HSE06 on r²SCAN geometries run on amorphous indium gallium oxide with an atomic In:Ga ratio of 1:5, Ga atom (bonded to 4 O; 3.15 Å from the defect) at an O vacancy holding one H (charge +1; as H on metal; the missing O was bonded to 4 Ga; nearest metals Ga at 1.9 Å, Ga at 2.1 Å, Ga at 2.5 Å, Ga at 2.7 Å and Ga at 3.0 Å) (remark: such values missed their lab check; a learned potential made the glass; the structure isn't a minimum in HSE06; includes a lasting rearrangement of the glass) finished: ⁷¹Ga C_Q = -21.5 MHz
DFT-r2SCAN run on amorphous indium gallium oxide with an atomic In:Ga ratio of 1:2, Ga atom (bonded to 4 O at 1.83 to 1.90 Å), defect-free, quenched sample 5 (remark: such values missed their lab check; a learned potential made the glass) finished: ⁷¹Ga C_Q = 9.8 MHz, electric field gradient asymmetry parameter = 0.28
LAK on r²SCAN geometries run on amorphous Ga2O3, Ga atom (bonded to 5 O; 3.91 Å from the defect) (the lower in coupling of 2 such) at an O vacancy holding one H (charge +1; as H on metal; the missing O was bonded to 3 Ga; nearest metals Ga at 1.7 Å, Ga at 1.9 Å, Ga at 2.8 Å, Ga at 2.9 Å and Ga at 3.2 Å) (remark: such values missed their lab check; a learned potential made the glass) finished: ⁷¹Ga C_Q = -21.2 MHz
DFT-r2SCAN run on amorphous gallium zinc oxide with an atomic Ga:Zn ratio of 5:1, Ga atom (bonded to 4 O at 1.80 to 1.87 Å), defect-free, quenched sample 7 (remark: such values missed their lab check; a learned potential made the glass) finished: ⁷¹Ga C_Q = -7.9 MHz, electric field gradient asymmetry parameter = 0.51
DFT-r2SCAN run on amorphous gallium zinc oxide with an atomic Ga:Zn ratio of 2:1, Ga atom (neighbours O at 1.89, 1.91, 1.92, 1.99 and 2.10 Å; nearest metal Zn at 2.73 Å; 3.94 Å from the defect) at an O vacancy (charge +2; the missing O was bonded to 2 Ga and 1 Zn; nearest metals Ga at 1.9 Å, Ga at 2.0 Å, Zn at 2.0 Å, Zn at 3.2 Å and Ga at 3.3 Å) (remark: such values missed their lab check; a learned potential made the glass; includes a lasting rearrangement of the glass) finished: ⁷¹Ga C_Q = 24.7 MHz, electric field gradient asymmetry parameter = 0.51